| compound | space group | system | method | remark | minimum incident H ion energy to transfer the threshold displacement energy (any surviving defect) [eV] | minimum incident He ion energy to transfer the threshold displacement energy (any surviving defect) [eV] | minimum incident B ion energy to transfer the threshold displacement energy (any surviving defect) [eV] | minimum incident F ion energy to transfer the threshold displacement energy (any surviving defect) [eV] | minimum incident Ar ion energy to transfer the threshold displacement energy (any surviving defect) [eV] | minimum incident As ion energy to transfer the threshold displacement energy (any surviving defect) [eV] |
|---|---|---|---|---|---|---|---|---|---|---|
| MoS2 | - | recoiling S atom, 2H polytype, bonded to 3 Mo, 150-atom cell at 0 K, at r2SCAN+rVV10's lattice, kicked along [-0.18 -0.82 1 0.12], 50° from pointing at a bonded neighbour, on a line that passes 0.8 Å from the Mo atom 3.9 Å ahead | r2SCAN molecular dynamics | not checked against measurements; from the kinematics of one head-on collision with a free atom | 200 | 60.0 | 31.4 | 25.4 | 24.0 | 28.2 |
| silicon carbide (SiC) | P6$_{3}$mc, no. 186 | C PKA, 4H structure, one of the nonequivalent lattice sites, 4-fold coordinated by Si, 192-atom simulation cell, T = 0 K, initial velocity ~3° from directly away from a bonded atom, at 68° to a nearest-neighbor direction and 112° to the c-axis, aimed 1.6 Å wide of the Si atom 3.2 Å ahead | r2SCAN molecular dynamics | not checked against measurements; from the kinematics of one head-on collision with a free atom | 75.6 | 28.8 | 21.7 | 22.8 | 30.4 | 45.3 |